First-principles data

According to HISS, O vacancy with added S near the amorphous SiO₂/amorphous InGaZnO₄ interface (3.3 Å into the amorphous InGaZnO4 from interface 1) (remark: one site in one model; shallow levels aren't counted; the passivant doesn't stay bonded at the defect; includes a wider rearrangement of the stack; a more oxidized form may be more stable) has a stable charge with the Fermi level at the VBM of amorphous InGaZnO4 of 6 e and a stable charge with the Fermi level at the CBM of amorphous InGaZnO4 of 0.00 e.